Simulation summary

Crystal  Case  Functional  Remark  Splitting of the top two valence bands at K [meV]  Mean electrostatic potential at the upper layer's atoms minus the lower's [mV]
R-type H-MoTe₂ homobilayer with AbA BcB registry  at -2% biaxial strain, sites lettered from the bottom, anions in capitals  rev-vdW-DF2 with spin-orbit coupling  not checked against measurements  59  -44.4
3R-stacked bilayer WSe₂ (AbA BcB)  under a vertical pressure of 2 GPa, sites lettered from the bottom, anions in capitals  rev-vdW-DF2 with spin-orbit coupling  not checked against measurements  95  -75.1